First-principles data

Formula; Method; Remark; Electron barrier [eV]; Hole barrier [eV]
P63/mmc Er(10-10) on C2/c SrGa4O7(100); r2SCAN+rVV10 with HSE06 band edges; "this method failed a lab check: a barrier's change between two metals on one substrate; 4f levels left out"; 1.01; 3.36
film of Yb on InP(001); r2SCAN with HSE06 band edges; "this method failed a lab check: a barrier's change between two contacts on one III–V crystal; this method failed a lab check: a barrier's change between two nitrides or other such compounds on Si or Ge"; 0.144; 1.19